* Ga2Al5P5As2 (Cm), neutral As-on-Al antisite (site 2 of 5), 28-atom cell, from the pure elements: r2SCAN defect formation energy 3.10 eV